GGA-PBEsol run on Cu₂Pt₂Co in No. 160, -1.5% [11-20] uniaxial strain finished: V/N = 12.9 Å3/atom
MACE-MPA-0 (machine-learned potential) run on Nb₃TaAsP₃ in No. 25 (remark: without LO-TO splitting) finished: highest-frequency Γ mode without LO–TO splitting = 301 cm⁻¹
PET-OMat-S (machine-learned potential) run on TaFeBa₂O₆ in No. 123 (remark: not the ground state; without LO-TO splitting) finished: highest-frequency Γ mode without LO–TO splitting = 689 cm⁻¹
GGA-PBEsol run on Ge₂BiSbTe₅ in No. 1, ordered, space group P1, 44% unlike pairs finished: density = 6.682 g/cm3, mean nearest-neighbor separation = 2.854 Å, a-axis lattice constant = 7.358 Å, b lattice parameter = 7.476 Å, cell parameter along the c axis = 11.20 Å
GGA-PBEsol run on MoTi₂N₃ in No. 139, at p = 12 GPa finished: V/N = 9.2 Å3/atom
SevenNet-l3i5 (machine-learned potential) run on Pt₃Cs₂S₂Se₂ in No. 42, +3% [100] uniaxial strain, lateral dimensions fixed (remark: without LO-TO splitting) finished: highest-frequency Γ mode without LO–TO splitting = 301 cm⁻¹
GGA-PBEsol run on SnO2 in P6222 (remark: doubtful: it includes the strain energy of another functional's geometry) finished: heat of formation = -1.27 eV atom⁻¹; vs expt.: SnO2 (rutile, P42/mnm): formation enthalpy = -580 kJ/mol
SCAN run on Pb₃SnO₄ in No. 107, ε_biax = +1.2% in the (001) plane finished: me* = 0.31 m_e
HSE06@PBE run on ZrHfO₄ in No. 115, ε_biax = -0.5% in the (001) plane finished: calculated lowest direct bandgap = 6.388 eV
PW91 run on Ca3Cu2O4Cl2 in I4/mmm, +1% biaxial strain in the (001) plane (remark: doubtful) finished: D(E) averaged from about 0.4 eV below to about 0.4 eV above EF = 0.153 states/eV per atom
GGA-PBE run on MoW₃N₄ in No. 25, ε_biax = +0.8% in the (100) plane finished: calculated band gap = 0.00 eV
r²SCAN+D4 run on AlGaNSb in No. 160, at p = 8 GPa (remark: doubtful: the k-mesh, or the interpolation on it, may be too coarse) finished: D(E) averaged from about 0.2 eV below to about 0.2 eV above EF = 0.237 states/eV per atom, avg. Fermi velocity vF = 9.025 10⁵ m/s
PBE+D3 run on cubic perovskite AlLaO₃, +3% [110] uniaxial strain finished: harmonic average of the effective mass of holes over crystal directions = 0.922 m_e, E_strained − E_unstrained = 10.12 meV per atom, tension-positive uniaxial stress = 9.689 GPa
HSE run on Ti₂PbBaO₆ in No. 38, at p = 3 GPa finished: calculated band gap = 3.35 eV
r²SCAN run on V₂ScYSi₄S₄ in No. 107 finished: V/N = 16.1 Å3/atom
SCAN run on Rh2O3(II)-type In₂O₃, under biaxial strain of +1.5% in the (001) plane, other dimensions fixed finished: calculated band gap = 1.25 eV; vs expt.: unstrained In2O3 (Ia-3): band gap = 2.6 eV (298 K, indirect)